{"compound": "IrB", "space_group": "Pnma", "system": "(010) surface, 3.8 Å film", "method": "HSE06", "remark": "doubtful", "work function [eV]": 5.19}
{"compound": "AlZn5Ag4(110) surface", "space_group": "P4/mmm, #123", "system": "5.9 Å film", "method": "PBEsol", "work function [eV]": 4.43}
{"compound": "InIr4Y5(110) surface", "space_group": "P4/mmm, #123", "system": "4.7 Å film", "method": "r2SCAN", "work function [eV]": 3.21}
{"compound": "AlCo2Zr2(010) surface", "space_group": "Immm, #71", "system": "7.8 Å film", "method": "HISS", "work function [eV]": 3.80}
{"compound": "In8Ag(100) surface", "space_group": "I4/mmm, #139", "system": "9.8 Å film", "method": "HSE03", "work function [eV]": 3.88}
{"compound": "PdS(11-20) surface", "space_group": "P63/mmc, #194", "system": "10.8 Å film", "method": "r2SCAN", "work function [eV]": 5.20}
{"compound": "SnVO2(11-20) surface", "space_group": "R-3m, #166", "system": "6.1 Å film", "method": "r2SCAN", "remark": "doubtful: the cells may be in different spin or electronic states, so their differences needn't come from the stated change", "work function [eV]": 4.21}
{"compound": "SnZnCo", "system": "slab model of the (100) surface, about 10 Å thick (on the ordered crystal's own axes)", "method": "r2SCAN", "work function [eV]": 4.56}
{"compound": "SnCu2S3(010) surface", "space_group": "Imm2, #44", "system": "17.1 Å film", "method": "r2SCAN-L", "work function [eV]": 4.76}
{"compound": "ordered Mg1.5Zn4.5Al(010) surface", "space_group": "Immm, #71", "system": "9.5 Å film", "method": "r2SCAN", "work function [eV]": 4.30}
{"compound": "CrMo4W4(110) surface", "space_group": "Fmmm, #69", "system": "8.0 Å film", "method": "PBEsol", "work function [eV]": 4.15}
{"compound": "AlCuMg2", "system": "slab model of the (0001) surface, about 13 Å thick (on the ordered crystal's own axes), with Ca for the outermost Mg", "method": "HSE06", "work function [eV]": 2.69}
{"compound": "PdCo5(110) surface", "space_group": "P4/mmm, #123", "system": "3.6 Å film", "method": "PBEsol", "work function [eV]": 4.84}
{"compound": "PdGeBi(100) surface", "space_group": "C2/m, #12", "system": "8.8 Å film", "method": "HSE06", "work function [eV]": 4.32}
{"compound": "Y4IrAg3", "space_group": "P4/mmm", "system": "(110) surface, 9.9 Å film", "method": "vdW-DF-C09", "work function [eV]": 2.82}
{"compound": "Ti2GeSi3", "space_group": "Pmm2", "system": "(110) surface, 6.7 Å film", "method": "r2SCAN+D3(BJ)+SOC", "work function [eV]": 3.90}
{"compound": "Cu3Ge(0001) surface", "space_group": "P63/mmc, #194", "system": "12.5 Å film", "method": "HSE12s", "work function [eV]": 4.71, "measured": "Cu3Ge (ε1 (orthorhombic), Pmmn): work function 4.47 eV (film, epitaxial on c-plane sapphire, twinned, average over surface, KPFM)"}
{"compound": "ZnMg2Ba3(101) surface", "space_group": "P4/mmm, #123", "system": "11.7 Å film", "method": "HSEsol", "work function [eV]": 2.61}
{"compound": "HfIrSn", "system": "(110) film, about 9 Å thick, with Pt for the outermost Ir", "method": "BEEF-vdW", "work function [eV]": 4.50}
{"compound": "LuHCl", "system": "neutral H vacancy in a sheet, 24-atom cell", "method": "PBEsol", "remark": "doubtful", "work function [eV]": 3.69}
{"compound": "Al3PtCo2(110) surface", "space_group": "P4/mmm, #123", "system": "7.9 Å film", "method": "PBEsol", "work function [eV]": 5.00}
{"compound": "WV2HfN2(110) surface", "space_group": "P4mm, #99", "system": "4.3 Å film", "method": "PBEsol", "work function [eV]": 3.92}
{"compound": "Pt3SeTe5(10-10) surface", "space_group": "P31m, #157", "system": "6.0 Å film", "method": "r2SCAN", "work function [eV]": 5.23}
{"compound": "CrTi2(101) surface", "space_group": "I4/mmm, #139", "system": "11.6 Å film", "method": "r2SCAN+rVV10", "work function [eV]": 3.56}
{"compound": "Sc2InN", "space_group": "Cmcm", "system": "(001) surface, 6.7 Å film", "method": "HSE12", "work function [eV]": 3.23}
{"compound": "AuLa2Ge(110) surface", "space_group": "Fm-3m, #225", "system": "10.5 Å film", "method": "HISS+SOC", "work function [eV]": 2.98}
{"compound": "EuC2(100) surface", "space_group": "I4/mmm, #139", "system": "5.7 Å film", "method": "PBEsol", "work function [eV]": 3.40}
{"compound": "Ta5Mo4Ni", "space_group": "P4/mmm", "system": "(110) surface, 9.0 Å film", "method": "BEEF-vdW", "work function [eV]": 4.81}
{"compound": "AlB2(11-20) surface", "space_group": "P6/mmm, #191", "system": "6.0 Å film", "method": "PBEsol", "work function [eV]": 4.92}
{"compound": "TlHf2C MAX phase(10-10) surface", "system": "5.7 Å film", "method": "HSE06", "work function [eV]": 3.94}
{"compound": "GaPt2Fe(100) surface", "space_group": "I4/mmm, #139", "system": "3.9 Å film", "method": "r2SCAN", "work function [eV]": 4.53}
{"compound": "Pt5Ag", "space_group": "Cmmm", "system": "(100) surface, 7.9 Å film", "method": "HSE06", "work function [eV]": 5.37}